[RPBE ΔSCF on r2SCAN+rVV10 geometries] clean Cu(111) surface, N atom (bonded to C and Mo) of intact adsorbed Mo(NtBu)2(NMe2)2, surface coverage 0.67 nm⁻² (remark: not checked against measurements; a charge-transfer final state, so the main line may lie higher): core-level N 1s binding-energy shift (relative to N bonded to C and Mo in gaseous Mo(NtBu)2(NMe2)2, after adding the adsorbate-free surface's work function) = -0.13 eV
[rev-vdW-DF2//r2SCAN+rVV10] otherwise H-passivated Si(110) surface, reaction GeCl4(g) → GeCl3* + Cl* (dissociative adsorption) at two top atoms that face each other across a trough (bare Si and bare Si), 1.25 nm² surface cell (remark: r2SCAN+rVV10 missed its lab check on barriers): activation barrier relative to the adsorbed state = -0.09 eV, TS energy vs. separated reactants = -0.47 eV, reverse barrier = 2.52 eV, overall energy barrier (largest rise from any state to a later one) = 0.00 eV